{"formula": "Bi2MnPdO6", "sg": "R3", "xc": "r2SCAN+U shifted to the HSE06 gap", "refractive index at 589 nm (E ⊥ c)": 3.50, "c-axis refractive index at 589 nm": 2.66}
{"formula": "ThI2Cl2", "sg": "C2/m, No. 12", "xc": "r2SCAN+rVV10 shifted to the HSE06 gap", "b-axis refractive index at 589 nm": 1.97, "principal refractive index at 589 nm (40° from a)": 2.04, "refractive index at 589 nm at 38° to the c axis": 2.23}
{"formula": "RbCm(SO4)2", "sg": "P2/c, No. 13", "xc": "r2SCAN shifted to the HSE06 gap", "refractive index at 589 nm at 24° to the c axis": 1.59, "b-axis refractive index at 589 nm": 1.62, "principal refractive index at 589 nm (19° from a)": 1.62}
{"formula": "NaBeCl3", "sg": "P-1, No. 2", "xc": "r2SCAN+rVV10 shifted to the HSE06 gap", "589 nm refractive index along an indicatrix axis inclined at 56° to b": 1.62, "principal refractive index at 589 nm (11° from a)": 1.63, "589 nm refractive index along an indicatrix axis inclined at 52° to b": 1.64}
{"formula": "AgTe2F9", "sg": "P-1", "xc": "r2SCAN shifted to the HSE06 gap", "principal refractive index at 589 nm (23° from a)": 1.63, "refractive index at 589 nm at 35° to the c axis": 1.65, "589 nm refractive index along an indicatrix axis inclined at 45° to b": 1.70}
{"formula": "LuTiO3Cl", "sg": "C2/m, No. 12", "xc": "r2SCAN shifted to the HSE06 gap", "refractive index at 589 nm at 43° to the c axis": 2.06, "b-axis refractive index at 589 nm": 2.08, "principal refractive index at 589 nm (26° from a)": 2.12}
{"formula": "ScOF", "sg": "P41212", "xc": "r2SCAN shifted to the HSE06 gap", "refractive index at 589 nm (E ⊥ c)": 1.78, "c-axis refractive index at 589 nm": 1.83}
{"formula": "RbKNa2O2", "sg": "P-3m1, No. 164", "xc": "r2SCAN shifted to the HSE06 gap", "refractive index at 589 nm (E ⊥ c)": 1.71, "c-axis refractive index at 589 nm": 1.85}
{"formula": "PtVO4", "sg": "I41md, No. 109", "xc": "r2SCAN shifted to the HSE06 gap", "refractive index at 589 nm (E ⊥ c)": 3.19, "c-axis refractive index at 589 nm": 3.35}
{"formula": "Na2CoS2", "sg": "Ibam", "xc": "r2SCAN shifted to the HSE06 gap", "refractive index along the a axis at 589 nm": 2.07, "b-axis refractive index at 589 nm": 2.02, "c-axis refractive index at 589 nm": 2.27}
{"formula": "Mg2SeBr2", "sg": "R-3m, No. 166", "xc": "r2SCAN+rVV10 shifted to the HSE06 gap", "refractive index at 589 nm (E ⊥ c)": 2.13, "c-axis refractive index at 589 nm": 2.08}
{"formula": "C5H7Cl3O", "sg": "P21/c, No. 14", "xc": "r2SCAN+rVV10 shifted to the HSE06 gap", "refractive index at 589 nm at 9° to the c axis": 1.65, "b-axis refractive index at 589 nm": 1.66, "RI at 589 nm (almost normal to the bc plane)": 1.68}